First-principles data

formula, symmetry, method, result
La₂Te₃, "Pnma, no. 62", r2SCAN+rVV10, centre of gravity of the occupied Te 5p states with respect to the top of the valence band -2.12 eV
C16H15Br3S2, P-1, r2SCAN+rVV10, centre of gravity of the occupied Br 4p states with respect to the top of the valence band -3.49 eV
NaTlCdTe₂, "C2/m, no. 12", r2SCAN+rVV10, centre of gravity of the occupied Te 5s states with respect to the top of the valence band -10.63 eV; Te 5p orbital occupancy per atom 4.9; centre of gravity of the occupied Te 5p states with respect to the top of the valence band -1.88 eV
BaPuCl₅, "C2/c, no. 15", r2SCAN+U, centre of gravity of the occupied Cl 3p states with respect to the top of the valence band -2.65 eV
Bi2CuSbS5, Cmc21, r2SCAN, centre of gravity of the occupied Sb 5s states with respect to the top of the valence band -8.52 eV; Sb 5p orbital occupancy per atom 2.4; S 3p orbital occupancy per atom 4.7; centre of gravity of the occupied S 3p states with respect to the top of the valence band -3.19 eV
InBr₂Cl, "Cm, no. 8", r2SCAN+rVV10, centre of gravity of the occupied Cl 3p states with respect to the top of the valence band -1.80 eV
Cu₆SnWSe₈, "F4̄3m, no. 216", r2SCAN, centre of gravity of the occupied W 5d states with respect to the top of the valence band -4.00 eV; Se 4p orbital occupancy per atom 4.6; centre of gravity of the occupied Se 4p states with respect to the top of the valence band -3.72 eV
KNa₂SbI₆, "R3, no. 146", r2SCAN+rVV10, centre of gravity of the occupied I 5p states with respect to the top of the valence band -1.23 eV
RbNa2LaBr6, R3, r2SCAN+rVV10, centre of gravity of the occupied Br 4p states with respect to the top of the valence band -0.87 eV
Cs₄SnS₄, "P4₂/nmc, no. 137", r2SCAN+rVV10, centre of gravity of the occupied S 3p states with respect to the top of the valence band -0.87 eV
MgAl₂Te₃Se, "P1, no. 1", r2SCAN+rVV10, centre of gravity of the occupied Se 4p states with respect to the top of the valence band -2.49 eV
Tl₂TcI₂Br₄, "C2/m, no. 12", r2SCAN+rVV10, centre of gravity of the occupied I 5p states with respect to the top of the valence band -1.59 eV; Br 4p orbital occupancy per atom 5.3; centre of gravity of the occupied Br 4p states with respect to the top of the valence band -1.99 eV
Cs₃BiBr₆, "P4₂/m, no. 84", r2SCAN+rVV10, centre of gravity of the occupied Br 4p states with respect to the top of the valence band -1.15 eV
KYCdTe₃, "Cmcm, no. 63", r2SCAN+rVV10, centre of gravity of the occupied Te 5s states with respect to the top of the valence band -10.50 eV; Te 5p orbital occupancy per atom 4.9; centre of gravity of the occupied Te 5p states with respect to the top of the valence band -1.86 eV
Ca₃Ga₂As₄, "C2/c, no. 15", r2SCAN, centre of gravity of the occupied As 4p states with respect to the top of the valence band -2.49 eV
ordered SnTe₀.₂₅S₀.₇₅, "Pmn2₁, no. 31", r2SCAN+rVV10, centre of gravity of the occupied Te 5p states with respect to the top of the valence band -3.13 eV; S 3p orbital occupancy per atom 4.6; centre of gravity of the occupied S 3p states with respect to the top of the valence band -3.57 eV